GGA-PBEsol run on Cu2NbVO6 [No. 146] (remark: doubtful: the cell and its end members may not have kept one structure) finished: formation energy referenced to the R-3 phases of CuVO3 and CuNbO3 = 1.701 meV per atom